Q: What does ωB97M-V/SMD//B3LYP-D4 with no outer waters give for the [Ru(HS)(H2O)5]²⁺ complex in water (octahedral, doublet; ligand, in any protonation state: sulfide)?
A: The Wiberg bond order from Ru to HS is 1.05, the smallest Ru–O(water) Wiberg bond index (WBI) is 0.22 and the max Wiberg BO for Ru–aqua bonds is 0.36.

Task: estimate the r2SCAN+rVV10 result for SiMe3Cl adsorbed on amorphous SiO2 with 2.1 OSiMe3 and 2.1 OH per nm² (coverage 0.69 per nm², intact) (remark: one small patch, and a learned potential made the glass).
Answer: adsorbate net charge from Bader analysis 0.02 e and E_vac(after adsorption) − E_vac(before adsorption) 0.01 eV